Computed values

GaZn2Co (space group No. 65) / r2SCAN / formation energy: 0.03 eV/atom
Zr14Hf5ScLiO39 (space group No. 1) / r2SCAN / formation energy: -3.66 eV/atom
Sn2Al2MgCaN6 (space group No. 8) / HSE06 / formation energy: -0.73 eV/atom
Sc2PbSe4 (space group No. 62) / r²SCAN+rVV10 / formation energy: -1.60 eV/atom